Computed values

With r²SCAN+rVV10, we obtain for hexagonal GeNb4Se8 (space group P63mc) a formation energy of -0.89 eV per atom.
With r2SCAN meta-GGA, we obtain for Lu5Co6Ni5 (space group Imm2) a formation energy of -0.29 eV per atom.
Calculations on triclinic Hf7Sr16TeO32 (space group P1) with PBE0 yield a formation energy of -3.11 eV per atom.
Calculations on tetragonal divanadium pentoxide (V2O5) (space group P42/m) with r²SCAN+D4 yield a formation energy of -2.44 eV per atom. In the lab, V2O5 (Pmmn) shows a formation enthalpy of -373 kcal/mol (298 K).
With r2SCAN meta-GGA, we obtain for Y3NiSb3 (space group P3m1) a formation energy of -1.21 eV per atom.
Calculations on monoclinic Zr5Sc3Li2N9 (space group P2/m) with r2SCAN meta-GGA yield a formation energy of -1.87 eV per atom.
Calculations on tetragonal CoCaSi (space group P4/nmm) with r2SCAN meta-GGA yield a formation energy of -0.48 eV per atom.
With HSE06+D3, we obtain for TlCd3O(OH)4F3 (space group P21) a formation energy of -1.40 eV per atom.
Calculations on BaThAlAs3 (space group Pnma) with r²SCANh yield a formation energy of -1.31 eV per atom.
With DFT (PBEsol), we obtain for monoclinic Hf4Sc6RbCsN12 (space group P2/m) a formation energy of -1.73 eV per atom.
Calculations on tetragonal SrBa3KSiS4 (space group I-4) with r2SCAN meta-GGA yield a formation energy of -1.91 eV per atom.
Calculations on antiperovskite Ni2Fe2N (space group P4/mmm) with r2SCAN meta-GGA yield a formation energy of -0.06 eV per atom.
With r2SCAN meta-GGA, we obtain for monoclinic trititanium pentaoxide (Ti3O5) (space group C2/m) a formation energy of -3.21 eV per atom. In experiments on Ti3O5 (A (low-temperature solid), C2/m), the formation enthalpy is -2459.2 kJ/mol, or -3.1859 eV/atom (298 K).
With r2SCAN meta-GGA, we obtain for BiPdZr8As3Te8 (space group R-3m) a formation energy of -1.02 eV per atom.
Calculations on Ruddlesden–Popper Ru3Sr4O10 (space group Cmce) with r2SCAN meta-GGA yield a formation energy of -2.18 eV per atom.
With r²SCAN+U, we obtain for TiV9O10 (space group C2/c) a formation energy of -2.15 eV per atom.